Simulation summary

DFT (r2SCAN) predicts that the (121) surface of BaNi2Al5 in Immm (no spin) has a surface energy of 1.28 J/m².

DFT (r2SCAN) gives the (110) surface plane of inverse perovskite InLa3O a surface energy of 1.10 J/m².